Simulation summary

We ran r2SCAN+D3(BJ)-ATM+SOC on a neutral vacancy on the Hf sublattice (V_Hf) (site 1 of 2) in Hf3Zr2C4N (R-3m, No. 166) (supercell size: 30 atoms, reference: pure elements) (remark: doubtful: it includes the strain energy of another functional's geometry) and found that its defect formation energy is 9.28 eV. When a substitutional Cu impurity at the Sn site (Cu_Sn) in Pb3SnS4 (Pm, No. 6) (sublattice concentration 1/4) is calculated with SevenNet-0 (machine-learned potential) (remark: doubtful: it includes the strain energy of another functional's geometry), the substitution energy is 0.61 eV. When the (100) face of vanadium monoxide (VO) (P4/nmm, No. 129) (7.0 Å slab) is calculated with DFT (r2SCAN), the surface energy is 1.25 J/m2. When ScMnPt2 (I4/mmm, No. 139) is calculated with vdW-DF, the density of states within about 0.2 eV of the Fermi level is 0.528 states/eV per atom, the mean Fermi velocity is 4.271 10⁵ m/s, the spin polarisation near the Fermi level is -48.28 % and the largest spin moment on one atom is 3.953 μB. We ran DFT (r2SCAN) on the (100) face of Li5CuO4 (P-1, No. 2) (6.6 Å slab) and found that its ionization energy is 4.43 eV. When neutral C at an interstitial site (C_i) in Ti3Al2 (R-3m, No. 166) (35-atom cell, Ti-rich growth conditions) is calculated with PET-OMat-S (machine-learned potential), the defect formation energy is -0.31 eV. We ran SevenNet-l3i5 (machine-learned potential) on the (111) face of AuCu3-type YbTl3 (5.4 Å slab) and found that its surface energy is 0.28 J/m2. When Y substituting for Zr in Zr2PdAl3 (R-3m) (1 in 8) is calculated with optPBE-vdW, the substitution energy is 0.16 eV. We ran hybrid DFT (HSE06) on a neutral vacancy on the La sublattice (V_La) (next to 12 Cu and 4 La) in La3Cu8Zn (P3m1, No. 156) (cell size N_atoms = 36) and found that its density of states within about 0.4 eV of the Fermi level is 0.426 states/eV per atom. We ran PET-OMat-S (machine-learned potential) on Mg2Cd2PdPtCu6 (R3m) and found that its energy of formation is -0.24 eV/atom. We ran optB86b-vdW on the (101) surface of Ni4AgAl5 (P4/mmm) (11.3 Å film) (remark: doubtful: it includes the strain energy of another functional's geometry) and found that its surface energy is 2.15 J/m2. We ran r2SCAN+D3(BJ) on BaMo6Te6 (P-6) and found that its calculated gap between filled and empty levels is 0.000 eV. We ran PET-OMAD-S (machine-learned potential) on a substitutional As impurity at the Sb site (As_Sb) (next to 3 Al and 1 Ga) in GaAl3Sb4 (Pmm2, No. 25) (sublattice concentration 1/16) and found that its substitution energy is -0.43 eV. When ScIn3Ti2Zn2N2 (Fmmm, No. 69) is calculated with DFT (PBEsol) (remark: doubtful: the cell and its end members may not have kept one structure), the energy of mixing from Sc2TiZnN and In2TiZnN in the P4/mmm structure is -19.58 meV/atom. We ran MGGAC on HfAlC2 (P4/mmm, No. 123) and found that its density of states within about 0.2 eV of the Fermi level is 0.588 states/eV per atom and its mean Fermi velocity is 4.399 10⁵ m/s. We ran DFT (PBEsol) on a substitutional K impurity at the La site (K_La) (next to 4 Cu, 10 Ge and 1 Pt) in La2PtCuGe4 (C2, No. 5) (sublattice concentration 1/8) and found that its substitution energy is 2.74 eV. We ran SCAN+rVV10 on Ag3VSe4 (P-43m) and found that its volume is 27.7 Å³/atom. When Ta2NbMoB4 (Amm2, No. 38) is calculated with DFT (r2SCAN), the lattice constant a is 6.285 Å, the lattice constant b is 3.257 Å and the lattice constant c is 8.636 Å. We ran hybrid DFT (HSE06) on the (11-20) face of Tl2MnSnCl6 (R-3, No. 148) (11.1 Å slab) (remark: not the ground state) and found that its largest spin moment on one atom is 4.527 μB. We ran r2SCAN+rVV10 on a substitutional Cr impurity at the Ge site (Cr_Ge) in dinickel germanide (Ni2Ge) (P63/mmc, No. 194) (25% Cr-doped) and found that its density of states within about 0.4 eV of the Fermi level is 0.672 states/eV per atom, its spin polarisation near the Fermi level is 5.84 %, its net spin moment of the cell is 4.009 μB and its largest spin moment on one atom is 2.998 μB. When IrPt2S6 (C2/m) is calculated with rev-vdW-DF2, the density of states within about 0.2 eV of the Fermi level is 0.447 states/eV per atom. When Ti4Ag3 (I4/mmm, No. 139) is calculated with DFT (r2SCAN), the density of states within about 0.2 eV of the Fermi level is 0.560 states/eV per atom. When the (11-20) surface of Pb2CdSTe2 (P-3m1) (6.5 Å film) is calculated with hybrid DFT (HSE06), the calculated band gap is 1.03 eV. When a substitutional Ag impurity at the Sn site (Ag_Sn) in a sheet of SnAt2 (sublattice concentration 1/12) is calculated with DFT (r2SCAN), the lattice constant a is 4.541 Å, the height between the outermost atoms is 3.917 Å, the mean distance from the doped site to its 6 nearest neighbours is 3.165 Å and the change in area per atom is -2.445 %.